Calculated properties

CaTi4O8 (space group C2/m, monoclinic) by r²SCAN+U → electron effective mass along b 1.2 m₀, electron effective mass m_e* at 6° from a 2.4 m₀, electron effective mass along a direction 6° from the reciprocal axis c* 4.6 m₀
Nb2Rh2InSb (space group I-42d) by r²SCAN → electron eff. mass (ab plane) 0.27 m₀, c-axis electron effective mass 0.55 m₀
TlIr(SO4)2 (space group P-3, trigonal) by r²SCAN → electron eff. mass (ab plane) 6.9 m₀, c-axis electron effective mass 11 m₀
Ca2TiVO6 (space group C2/m, monoclinic) by r²SCAN+U → effective mass of electrons normal to the (100) plane 0.65 m₀, electron effective mass along b 1.3 m₀, c-axis electron effective mass 1.3 m₀
Tl2CaF4 (space group I4/mmm, tetragonal) by r²SCAN → electron eff. mass (ab plane) 0.46 m₀, c-axis electron effective mass 1.0 m₀
Li2BaAsP (space group I4mm, tetragonal) by r²SCAN → electron eff. mass (ab plane) 0.91 m₀, c-axis electron effective mass 0.23 m₀
LiMnCl3 (space group R-3) by r²SCAN+U → electron eff. mass (ab plane) 2.8 m₀
Zr2ON2 (space group P1, triclinic) by r²SCAN → effective mass m_n* for electrons 38° away from the c axis 0.66 m₀, effective electron mass at 28° to the b* axis 0.74 m₀, m_e* at 42° from b 0.77 m₀
K2TlBr3 (space group Immm, orthorhombic) by r²SCAN+rVV10 → electron effective mass along b 0.21 m₀, a-axis electron effective mass 1.8 m₀, c-axis electron effective mass 9.3 m₀
Tl2PtTe3O12 (space group R-3m, rhombohedral) by r²SCAN → electron eff. mass (ab plane) 0.95 m₀, c-axis electron effective mass 1.9 m₀
NiFe(PO4)2 (space group P2_1/m, monoclinic) by r²SCAN+U → electron effective mass along b 0.69 m₀, c-axis electron effective mass 6.7 m₀
K2WO4 (space group C2/m) by r²SCAN → electron effective mass along b 0.54 m₀, electron eff. mass (7° off the (100) normal) 0.61 m₀, effective mass m_n* for electrons 7° away from the c axis 0.74 m₀
TlNiCoCl6 (space group P312) by r²SCAN+U+rVV10 → electron eff. mass (ab plane) 5.6 m₀, c-axis electron effective mass 3.3 m₀
CrPHS (space group R3m, rhombohedral) by r²SCAN+rVV10 → electron eff. mass (ab plane) 0.80 m₀
Rb2ZrCl2F4 (space group C2/m, monoclinic) by r²SCAN → electron effective mass m_e* at 9° to [10−1] 7.2 m₀, electron effective mass along a direction 31° from the reciprocal axis c* 16 m₀, electron effective mass along b 23 m₀
(NH4)2CuF4·2H2O (space group C2/c, monoclinic) by r²SCAN+rVV10 → c-axis electron effective mass 14 m₀
PdPtS2 (space group Pmmm, orthorhombic) by r²SCAN → c-axis electron effective mass 0.66 m₀, electron effective mass along b 0.83 m₀, a-axis electron effective mass 1.2 m₀
Ba2CaAmO6 (space group P2_1/c, monoclinic) by r²SCAN → electron effective mass m_e* at 14° to [10−1] 17 m₀, electron effective mass along b 20 m₀, electron effective mass m_e* at 21° to [101] 25 m₀
NaSnSbTe3 (space group P3m1, trigonal) by r²SCAN+rVV10 → electron eff. mass (ab plane) 0.15 m₀, c-axis electron effective mass 0.64 m₀
C16H12Cl2CoN8 (space group P-1, triclinic) by r²SCAN+rVV10 → electron effective mass m_e* at 16° to [111] 4.1 m₀, electron effective mass m_e* at 10° to [1−11] 6.5 m₀, electron effective mass m_e* at 15° to [10−1] 24 m₀
RaSr2OsO6(O2) (space group P2/m) by r²SCAN → electron effective mass m_e* at 3° from a 0.69 m₀, electron effective mass along a direction 3° from the reciprocal axis c* 2.3 m₀, electron effective mass along b 2.3 m₀
K2Pa(PO4)2 (space group P-3, trigonal) by r²SCAN → electron eff. mass (ab plane) 7.2 m₀
TlMnBr6 (space group C2/m, monoclinic) by r²SCAN+U+rVV10 → electron effective mass m_e* at 8° to [101] 1.6 m₀, electron effective mass along b 4.0 m₀, electron effective mass m_e* at 7° to [10−1] 14 m₀
Ba4InTe5 (space group I4, tetragonal) by r²SCAN+rVV10 → electron eff. mass (ab plane) 11 m₀, c-axis electron effective mass 0.52 m₀